Calculated properties

CHGNet 0.3.0 (machine-learned potential) gives MgZn<sub>2</sub>SeTe<sub>2</sub> (Imm2, No. 44) a volume per atom of 29 Å3/atom. PBE predicts that a neutral O vacancy (3-fold site) in beta-Mn2V2O7 (C2/m) (33-atom cell) has a maximum host-atom displacement of 0.452 angstrom. PBEsol predicts that BaSrZr2O6 (I-42m) has a volume per atom of 14 Å3/atom. LDA+SOC gives hexagonal WN (P-6m2, No. 187) a density of states within about 0.2 eV of the Fermi energy of 0.523 states/eV per atom and a mean Fermi velocity ⟨v<sub>F</sub>⟩ of 6.657 10⁵ m/s. LDA gives a neutral Sn vacancy (site 5 of 5) in SiSn (Cm) (30-atom cell) a density of states within about 0.4 eV of the Fermi energy of 0.219 states/eV per atom. HSE06 predicts that ScAlN2 (R-3m) has a calculated minimum direct band gap of 2.718 eV. PBEsol predicts that the Na<sub>2</sub>CoRuO<sub>4</sub>(010) surface (C2/m, No. 12) (6.1 Å thick layer) (remark: doubtful) has a density of states within about 0.2 eV of the Fermi energy of 0.509 states/eV per atom. PBEsol+SOC predicts that ZrTiInC (P-6m2, No. 187) has a density of states within about 0.4 eV of the Fermi energy of 0.359 states/eV per atom.